Simulation summary

MACE-MPA-0 (machine-learned potential) run on TiLi2 (space group P6/mmm) (remark: without LO-TO splitting) finished: highest zone-center phonon frequency = 334 cm-1